At the GFN1-xTB (tight binding) level, substitutional P on the C site (site 1 of 2) in silicon carbide [No. 36] (under +2% of biaxial strain in the (11-20) plane, 1 in 16) shows a calculated largest spacing between adjacent energy levels near the Fermi level of 1.337 eV and a calculated ε(lowest unoccupied) − ε(highest occupied) of 0.000 eV. Experiment gives undoped SiC (hexagonal, P63mc) a band gap of 3.26 eV.
According to HSE06+D3(BJ), a neutral vacancy on the Zn sublattice in InScZnO$_4$ [No. 160] (49-atom cell) has a calculated largest spacing between adjacent energy levels near the Fermi level of 2.688 eV, a calculated ε(lowest unoccupied) − ε(highest occupied) of 0.000 eV, a M$_{tot}$ per cell of 2 μB and a maximum site-projected spin moment of 0.386 μB.